DFT results

ordered InP0.5As0.5 (space group Cm, monoclinic), +2% [100] uniaxial strain
functional: MACE-MPA-0 (machine-learned potential)
E(ε) − E(0): 2.405 meV per atom
uniaxial stress (tension positive): 1.360 GPa